strontium metatantalate (SrTa2O6) in No. 12 (under biaxial strain of +0.5% in the (100) plane) was studied in SevenNet-l3i5 (machine-learned potential), where its ΔE vs. the undeformed cell equals 0.412 meV per atom and its average in-plane stress (σxx + σyy)/2 (tensile > 0) equals 0.864 GPa.